MACE-MPA-0 (machine-learned potential) gives MgCdZn2Te4 (R3m) a compression modulus of 39 GPa.
GFN1-xTB (tight binding) gives Ga2Al2P3Sb (Cm) a compression modulus of 69 GPa.
PET-MAD-S 1.6 (machine-learned potential) predicts that Ru3PtGeSi3 (P4mm) has a compression modulus of 202 GPa.
PET-MAD-S 1.6 (machine-learned potential) gives Nb6Mo5W (Imm2) a compression modulus of 148 GPa.
SevenNet-l3i5 (machine-learned potential) predicts that SrMgC2O6 (R-3) has a compression modulus of 80 GPa.
PET-MAD-S 1.6+D3(BJ) (machine-learned potential) predicts that Mg2BeZnSe4 (I-42m) has a compression modulus of 58 GPa.
DFT-PBEsol predicts that ScCu4Al (F-43m) has a compression modulus of 136 GPa.
MACE-MPA-0 (machine-learned potential) predicts that Y4GaSi3 (Cm) has a compression modulus of 75 GPa.